DFT results

Cs3Bi2 (C2/c)
functional: r2SCAN+rVV10
site moments (Bi): 0.15 μB

Sc3AsSe2 (Immm)
functional: r2SCAN
mean Bader basin volume (Sc): 11.4 Å³
mean Bader basin volume (As): 30.0 Å³
mean Bader basin volume (Se): 29.3 Å³

LaMg2ZnP3 (P63/mmc, hexagonal)
functional: r2SCAN
gap slope with pressure: -37.3 meV/GPa
calculated gap slope with log volume: 2.53 eV
hydrostatic bulk modulus: 67.9 GPa

Zr4CSe5 (C2/m, monoclinic)
functional: r2SCAN
wavelength (dip in reflectance): 740 nm
reflectance (dip in reflectance): 33 %

Ti8CoAl2 (Immm, orthorhombic)
functional: r2SCAN
resistivity times mean free path along worst axis: 77.9 ×10⁻¹⁶ Ω m²

TmInSnBr6 (P312, trigonal)
functional: HSE06
remark: 4f levels left out
calculated band gap: 3.49 eV

C4H3N3O (Pna21)
functional: r2SCAN + SOC
valence spin splitting: 0.00 meV
conduction spin splitting: 0.00 meV

RhPd2Zn5 (I4/mmm, tetragonal)
functional: r2SCAN
interband ε2 (0.5 eV): 77
interband ε2 (0.75 eV): 45
interband ε2 (1 eV): 30
interband ε2 (1.25 eV): 29
interband ε2 (1.5 eV): 24
interband ε2 (2 eV): 13